{"formula": "a-In-Ga-O (cation ratio In:Ga = 1:1)", "case": "O atom (neighbours In at 2.05 Å (which has 4 O), In at 2.16 Å (5 O), In at 2.31 Å (6 O), In at 2.35 Å (6 O); 2.18 Å from the defect) at an O vacancy (charge +2; the missing O was bonded to 3 In and 1 Ga; nearest metals In at 2.4 Å, In at 2.4 Å, Ga at 2.5 Å, In at 2.6 Å and Ga at 3.1 Å)", "xc": "r2SCAN with a full core hole", "remark": "such values missed their lab check; a learned potential made the glass; includes a lasting rearrangement of the glass", "O K-edge NEXAFS onset shift referenced to the same atom without the defect [eV]": 0.20, "O K-edge XANES centroid shift (same atom, with defect minus without) [eV]": -0.47}